Crystal, Symmetry, System, Functional, Remark, Result, experiment
HfO2, Pbcn, -, HSE06+BSE, -, lowest direct exciton binding energy 0.640 eV; lowest optically allowed excitonic transition energy 5.797 eV; refractive index at λ = 589 nm from the Bethe–Salpeter equation 2.099, "HfO2 (phase not stated): refractive index 2.08 (at 600 nm, 298 K)"
YLaLiC3O9F, #156, -, HSE06+BSE, doubtful, lowest direct exciton binding energy 1.590 eV; refractive index at λ = 589 nm from the Bethe–Salpeter equation 1.790, -
CsHO, Cmc21, +3% biaxial strain in the (001) plane, G0W0+BSE, -, lowest direct exciton binding energy 0.699 eV; refractive index at λ = 589 nm from the Bethe–Salpeter equation 1.759, -
Ba3HfZrTiO9, P3m1, +1% biaxial strain in the (0001) plane, HSE06+BSE, -, lowest direct exciton binding energy 0.759 eV; refractive index at λ = 589 nm from the Bethe–Salpeter equation 2.234, -